Within r²SCAN, a Zn atom (bonded to 4 O; 3.73 Å from the defect) at an O vacancy (charge +2; the missing O was bonded to 2 In and 1 Ga; nearest metals In at 2.2 Å, Ga at 2.3 Å, In at 2.4 Å, In at 3.3 Å and Ga at 3.6 Å) in low-density amorphous InGaZnO4 (5.53 g/cm³) (remark: not checked against measurements; a learned potential made the glass; without the cell's charged background, about 0.2 eV higher per unit of positive charge; with the core hole its sign may differ) is found to have an initial-state Zn 1s core-level shift (CLS) from the mean Zn binding energy in the defect-free film of 0.23 eV and a defect-induced initial-state shift in the Zn 1s binding energy of the same atom of 0.44 eV.